Calculated properties

Ti2NbHfO8 in Cm, -1.6% biaxial strain in the (100) plane; SevenNet-l3i5 (machine-learned potential); ΔE vs. the undeformed cell 4.669 meV per atom; mean in-plane stress σ∥ (positive = tensile) -3.473 GPa
half-Heusler BiNiLu in F-43m; MACE-MPA-0 (machine-learned potential); volume per atom 21.9 Å³/atom
ZnB2ZrO6 in R-3; GGA-PBE (remark: doubtful); electron band mass 4.39 m₀
W2MoO9 in Cmmm, -2% uniaxial strain along [010]; GGA-PBE; ΔE vs. the undeformed cell 6.633 meV per atom; stress along the uniaxial loading direction (positive for tension) -6.964 GPa
TaBaO3 in Pm-3m, +2% biaxial strain in the (111) plane; MACE-MPA-0 (machine-learned potential); volume per atom 14.4 Å³/atom
CoScF5 in Cmcm; r²SCAN; highest spin magnetic moment among all atomic sites 2.790 Bohr magnetons
HfTi in Cmmm; PBE+rVV10L; calculated bandgap 0.00 eV
NiAl4 in R-3m; SevenNet-0 (machine-learned potential); volume per atom 14.9 Å³/atom
ordered TiSe0.5Te1.5 in P-3m1; PBE+D3(BJ); volume per atom 24.8 Å³/atom
defect chalcopyrite cadmium gallium telluride in I-4, -1% biaxial strain in the (100) plane; HSE06@PBE; calculated bandgap 1.70 eV
barium boride in Pm-3m, -2.4% biaxial strain in the (110) plane; GGA-PBEsol (remark: doubtful; without LO-TO splitting); top zone-centre optical mode 1204 1/cm
Al3HgLa in I4mm; PET-MAD-S 1.6 (machine-learned potential); lowest optical phonon frequency at Γ (imaginary shown as negative) 61.09 1/cm